First-principles data

SCAN0 predicts that Rh₄As₄TeSe₃ (space group No. 146) has an energy of mixing from RhAsTe and RhAsSe in the P213 structure of 20.05 meV/atom.